Formula  Space group  Theory  Result
Ti-In-Bi compound Ti₁₂In₃Bi  No. 47  DFT (r2SCAN)  mean Ti Bader volume 15.3 Å3; mean In Bader volume 27.7 Å3; mean Bi Bader volume 30.6 Å3
Hf-Pt-Al compound Hf₄PtAl  No. 97  DFT (r2SCAN)  mean Hf Bader volume 18.6 Å3; mean Pt Bader volume 27.3 Å3; mean Al Bader volume 17.0 Å3
C₁₀H₁₆CdN₂O₄S₄  No. 2  r2SCAN+rVV10  mean N Bader volume 18.8 Å3; mean H Bader volume 6.2 Å3; mean Cd Bader volume 15.3 Å3; mean C Bader volume 9.2 Å3; mean O Bader volume 17.8 Å3; mean S Bader volume 18.2 Å3
Ba3Lu2O6  I4/mmm  DFT (r2SCAN)  mean Ba Bader volume 24.6 Å3; mean Lu Bader volume 13.2 Å3; mean O Bader volume 16.3 Å3
NiRhO₂ (nickel rhodium oxide)  No. 166  r2SCAN+U  mean Ni Bader volume 7.6 Å3; mean Rh Bader volume 15.7 Å3; mean O Bader volume 9.8 Å3
Ba-Mg-In-Al compound BaMgInAl₂  No. 44  DFT (r2SCAN)  mean Ba Bader volume 28.5 Å3; mean Mg Bader volume 8.7 Å3; mean In Bader volume 39.0 Å3; mean Al Bader volume 28.2 Å3
Ba2Al7Ge  P-4m2  DFT (r2SCAN)  mean Ba Bader volume 26.7 Å3; mean Al Bader volume 22.0 Å3; mean Ge Bader volume 29.3 Å3
Ba-Mg-Bi compound Ba₃Mg₂Bi₄  No. 12  r2SCAN+rVV10  mean Ba Bader volume 30.4 Å3; mean Mg Bader volume 8.9 Å3; mean Bi Bader volume 53.7 Å3
RbNa2Te4  C2/c  r2SCAN+rVV10  mean Rb Bader volume 29.8 Å3; mean Na Bader volume 9.8 Å3; mean Te Bader volume 45.2 Å3
TiRhIr2  P4/mmm  DFT (r2SCAN)  mean Ti Bader volume 8.4 Å3; mean Rh Bader volume 14.6 Å3; mean Ir Bader volume 16.8 Å3
indium monosulfide  No. 187  r2SCAN+rVV10  mean In Bader volume 22.8 Å3; mean S Bader volume 29.9 Å3
Mn₅SiP₂  No. 71  DFT (r2SCAN)  mean Mn Bader volume 11.2 Å3; mean Si Bader volume 17.7 Å3; mean P Bader volume 17.5 Å3
MgZn3Ga  P21/m  DFT (r2SCAN)  mean Mg Bader volume 7.1 Å3; mean Zn Bader volume 17.9 Å3; mean Ga Bader volume 22.5 Å3
Fe₂VSe₄ (iron vanadium selenide)  No. 12  DFT (r2SCAN)  mean Fe Bader volume 11.6 Å3; mean V Bader volume 10.7 Å3; mean Se Bader volume 27.5 Å3
RbKZrF₆ (rubidium potassium zirconium fluoride)  No. 163  DFT (r2SCAN)  mean Rb Bader volume 27.8 Å3; mean K Bader volume 20.1 Å3; mean Zr Bader volume 9.8 Å3; mean F Bader volume 18.7 Å3
Y₃FeTe (yttrium iron telluride)  No. 11  r2SCAN+rVV10  mean Y Bader volume 21.4 Å3; mean Fe Bader volume 27.0 Å3; mean Te Bader volume 39.5 Å3